At the rev-vdW-DF2 level, solid Ga2(C8H15N2)2(Me)4 (C8H15N2 has SMILES CC(C)(C)N=C1CCC[N-]1) (molecular crystal, space group P21/c, 4 formula units per primitive cell, hypothetical packing copied from the Al analogue) shows a mean Ga-N bond length of 2.015 Å, a mean Ga-C bond length of 1.995 Å, a shortest intermolecular C-H contact of 2.64 Å, a shortest intermolecular H-H contact of 2.19 Å and a shortest intermolecular C-C contact of 3.55 Å.